Simulation summary

rev-vdW-DF2 run on SiCH₃ adsorbate on Cu(111) (remark: this method missed its lab check) finished: formation energy (gas-phase references: CH₄, SiH₄, H₂) = 0.04 eV
r2SCAN+rVV10//rev-vdW-DF2 run on cyclo-CCHCH(O)CHCH adsorbed on Ir(211) (remark: the same calculation in rev-vdW-DF2 missed its lab check) finished: formation energy (gas-phase references: H₂O, CH₄, H₂) = 5.55 eV
HISS run on N₂ as a molecular interstitial in a low-density model of amorphous InGaZnO₄ at 5.24 g/cm³, site next to a void, relaxing at q = 0 to an N₂ molecule with no N–metal bonds, Fermi level at the CBM, referenced to gas-phase N₂ (remark: a learned potential made the glass; not checked against measurements; without dispersion; one site in one model) finished: formation energy in charge state 0 = -0.02 eV
rev-vdW-DF2 run on RuCl₂(CO)₂ on the (0001) surface of ruthenium precovered with 9.8 oxygen atoms per nm², surface cell area 1.02 nm² (remark: this method missed its lab check on clean surfaces) finished: formation energy w.r.t. Ru(s) + CH₄(g) + H₂O(g) + HCl(g) + H₂(g) = 2.30 eV, ΔE_ads relative to the clean surface (positive = weaker adsorption) = 2.48 eV
optB88-vdW//rev-vdW-DF2 run on atomic H adsorbed on Ni/Si-terminated NiSi(111) precovered with 0.6 iPr-dad per nm², 1.54 nm² cell, iPr-dad: 1,4-diisopropyl-1,4-diazabutadiene (remark: the same calculation in rev-vdW-DF2 missed its lab check on clean surfaces) finished: ΔE_form, H₂(g) reference = -0.62 eV
HSE06 run on interstitial H in the GeO₂/Ge(001) interface region, 3.7 Å into the amorphous GeO2 from interface 1, bonded to 1 O at charge +1, bonded to 1 O at charge -1, Fermi level at the VBM of Ge, against H2 molecules (remark: one site in one model; the H stays a proton, with its electrons on the stack's own atoms; not checked against measurements) finished: defect formation energy in charge state 0 = 0.73 eV, defect formation energy in charge state -1 = 1.44 eV
HSE06 run on an interstitial O2 molecule in amorphous In-Ga-Zn oxide (In:Ga:Zn = 10:1:1), at a site beside a void where it rests at charge 0 as a triplet O2 molecule, with O bonded to no metal, and O bonded to In at 2.43 Å, Fermi level at the conduction band minimum, against O2 gas (remark: a learned potential made the glass; not checked against measurements, and a related check on crystals missed; without dispersion; one site in one model) finished: formation energy in charge state 0 = 1.66 eV, formation energy in charge state -1 = 1.15 eV, formation energy in charge state -2 = 0.95 eV
rev-vdW-DF2 run on adsorbed CH₂ on the Mo–Si-terminated t-MoSi₂(110) surface (t = tetragonal) (remark: this method missed its lab check) finished: formation energy relative to CH₄(g) and H₂(g) = 0.57 eV
optB88-vdW//rev-vdW-DF2 run on CH₃CH₂C(O)CHCHCHCHCH adsorbate on Mo(110) (remark: the same calculation in rev-vdW-DF2 missed its lab check) finished: formation energy (gas-phase references: CH₄, H₂O, H₂) = 4.47 eV
RPBE//rev-vdW-DF2 run on H(ads) on Rh(111) precovered with C5H5 at 1.3 groups/nm², surface cell area 1.57 nm² (remark: the same calculation in rev-vdW-DF2 missed its lab check on clean surfaces) finished: ΔE_form, H₂(g) reference = -0.37 eV
optB88-vdW//rev-vdW-DF2 run on SiF₂N(CH₃)₂ adsorbed on the Co/Si-terminated CoSi(100) surface (remark: the same calculation in rev-vdW-DF2 missed its lab check) finished: formation energy with respect to gaseous CH₄, NH₃, SiH₄, HF and H₂ = -3.23 eV
HISS run on F on O's site in amorphous In-Zn oxide (In:Zn = 1:3), at an O site originally bonded to Zn at 1.95 Å, Zn at 2.00 Å, Zn at 2.03 Å, In at 2.05 Å, Fermi level at the conduction band minimum, against ½F2 and ½O2 (remark: a learned potential made the glass; not checked against measurements; one site in one model; includes a lasting rearrangement of the glass) finished: formation energy in charge state -1 = 1.69 eV
rev-vdW-DF2 run on Mo(HF)(NH)F adsorbate on the mixed molybdenum/nitrogen termination of beta-Mo₂N(001) (remark: this method missed its lab check; some starts fell apart, so it may be short-lived) finished: ΔE_form (ref. Mo(s), HF(g), NH₃(g), H₂(g)) = -1.86 eV
rev-vdW-DF2 run on Me-amd adsorbed on Al/Sc-terminated Al3Sc(111), Me-amd: N,N'-dimethylacetamidinate (remark: this method missed its lab check) finished: formation energy (gas-phase references: CH₄, NH₃, H₂) = 2.71 eV
HSE06 (relaxed in HSE06) run on chlorine incorporated in place of oxygen in an amorphous In-Ga-O network (In-to-Ga ratio of 1 to 2), Fermi level at the conduction band edge, reference states ½Cl₂ and ½O₂, oxygen site with original nearest neighbors Ga (1.82 Å) and In (2.10, 2.21 Å) (remark: a learned potential made the glass; not checked against measurements; one site in one model) finished: formation energy in charge state +1 = 1.49 eV
rev-vdW-DF2 run on cyclo[CH₂CH₂CH₂CHCHCH]* on Si-terminated Mo₅Si₃(110) (remark: this method missed its lab check) finished: formation energy relative to CH₄(g) and H₂(g) = 4.51 eV
HISS run on Si vacancy near the interface of pseudomorphic Si₀.₅Ge₀.₅ on Si(001), 3.4 Å into the Si from interface 1, at a site bonded to 4 Si, Fermi level at the VBM of Si0.5Ge0.5, against Si (remark: one site in one model; not checked against measurements) finished: defect formation energy in charge state +2 = 5.17 eV, defect formation energy in charge state +1 = 4.83 eV, defect formation energy in charge state 0 = 4.79 eV, defect formation energy in charge state -2 = 5.80 eV
r2SCAN+rVV10//rev-vdW-DF2 run on Nb(CH₂)(CH₃)₂Cl₂ adsorbed on the Si-terminated NbSi₂(10-12) surface (remark: the same calculation in rev-vdW-DF2 missed its lab check; a bond is so stretched that an adsorbate may be little more than its pieces; some starts fell apart, so it may be short-lived) finished: ΔE_form (ref. Nb(s), CH₄(g), HCl(g), H₂(g)) = -0.94 eV
rev-vdW-DF2 run on Cu(cyclo[CH2CH2CHCHCH2CHCHCH])(hfac) adsorbed on Al-terminated θ-CuAl2(001), hfac: hexafluoroacetylacetonate (remark: this method missed its lab check; a pose with a barely broken bond is lower; some starts fell apart, so it may be short-lived) finished: formation energy w.r.t. Cu(s) + CH₄(g) + H₂O(g) + HF(g) + H₂(g) = 14.85 eV
HSE06 (relaxed in HSE06) run on F_O in amorphous In-Ga-Zn-O (In:Ga:Zn = 1:3:6), O site with initial bond lengths O–Ga 1.87 and 1.92 Å, O–Zn 2.02 Å, O–In 2.42 Å, Fermi level at the CBM, chemical potentials from ½F₂ and ½O₂ (remark: a learned potential made the glass; not checked against measurements; one site in one model; may include the glass's own relaxation) finished: formation energy in charge state +1 = -0.17 eV
HISS run on O at an interstitial site in amorphous In-Ga-Zn oxide (In:Ga:Zn = 4:1:1 at. ratio), site relaxing to a peroxide at q = 0, first O: d(O–Zn) = 2.01 Å, d(O–In) = 2.21, 2.65 Å, second O: d(O–In) = 2.20, 2.26 Å, EF = E_CBM, μ_O = ½E(O₂) (remark: a learned potential made the glass; not checked against measurements, and a related check on crystals missed; one site in one model; includes a lasting rearrangement of the glass) finished: formation energy in charge state 0 = 0.03 eV
r2SCAN+rVV10//rev-vdW-DF2 run on SiH2CH3 adsorbed on Si-terminated ZrSi2(021) (axes c < a < b) (remark: the same calculation in rev-vdW-DF2 missed its lab check) finished: formation energy (gas-phase references: CH₄, SiH₄, H₂) = -1.08 eV
RPBE//rev-vdW-DF2 run on SiIN(C(CH3)(NCH3))(CH3) adsorbed on Si-terminated CoSi2(111) (remark: the same calculation in rev-vdW-DF2 missed its lab check) finished: formation energy with respect to gaseous CH₄, NH₃, SiH₄, HI and H₂ = 3.82 eV
optB88-vdW//rev-vdW-DF2 run on Si-terminated PtSi(011) slab (axes b < a < c) carrying adsorbed SiCl (remark: the same calculation in rev-vdW-DF2 missed its lab check; some starts fell apart, so it may be short-lived) finished: formation energy (gas-phase references: SiH₄, HCl, H₂) = -1.20 eV